Simulation summary

Formula & Space group & Case & Functional & Result \\
\hline
Mo & - & relaxed from Fmmm & revTPSS & near-Fermi-level density of states (DOS, window half-width ≈ 0.2 eV) 0.597 states/eV per atom; average band velocity magnitude at EF 7.935 10⁵ m/s; energy relative to bcc 0.02 meV/atom \\
LiCaMg2 & P4/mmm & +1.2% equibiaxial strain in (001) & DFT-PBE & near-Fermi-level density of states (DOS, window half-width ≈ 0.2 eV) 0.559 states/eV per atom; energy difference ΔE with respect to the unstrained lattice 1.026 meV/atom; average of the two in-plane principal stresses (tension taken as positive) 0.541 GPa \\
TaWTe4 & P-6m2 & - & r2SCAN+rVV10 & near-Fermi-level density of states (DOS, window half-width ≈ 0.2 eV) 0.494 states/eV per atom \\
TiNbCl6 & Fm-3m & pressurized to 4 GPa & DFT-PBEsol & near-Fermi-level density of states (DOS, window half-width ≈ 0.2 eV) 0.536 states/eV per atom \\